Calculations on a (010) slab of Ga3NPSb [No. 8] (7.5 Å thick film) with HISS yield a calculated E_gap of 2.33 eV.

Calculations on the (110) surface of TaV2Ru [F-43m] (8.6 Å film) with HSE06 yield a calculated E_gap of 0.00 eV.

Calculations on the (110) surface of Y3NbRu4 [P4/mmm] (6.9 Å film) with HISS yield a calculated E_gap of 0.00 eV.

Calculations on InSn3Bi [P21/m] with PBEsol yield a calculated E_gap of 0.00 eV.

With HSE06, we obtain for the (010) surface of Au3In2Sb [Cmcm] (7.4 Å film) a calculated E_gap of 0.00 eV.

Calculations on a (110) slab of Sr2Sc2O5 [No. 12] (7.7 Å thick film) with PBEsol yield a calculated E_gap of 2.87 eV.

With PBEsol, we obtain for Ba3Sr2Ca [No. 65] a calculated E_gap of 0.00 eV.

With PBEsol, we obtain for Sr2RhGa [No. 160] a calculated E_gap of 0.00 eV.

Calculations on ordered K0.25Li1.75O [No. 215] with LAK yield a calculated E_gap of 5.09 eV.

With HSE06, we obtain for a (010) slab of Ag2HgGeSSe3 [No. 8] (12.4 Å thick film) a calculated E_gap of 1.53 eV.

Calculations on a (11-20) slab of Nb4SnC2P [No. 187] (4.9 Å thick film) with HSE06 yield a calculated E_gap of 0.00 eV.

With HSE06, we obtain for Li6S2Se [No. 139] a calculated E_gap of 4.08 eV.